{"compound": "SrGe2As2", "space_group": "R-3m, rhombohedral", "method": "rev-vdW-DF2", "formation energy [eV per atom]": -0.45}
{"compound": "Mo3WO12", "space_group": "Cm", "method": "rev-vdW-DF2", "formation energy [eV per atom]": -2.11}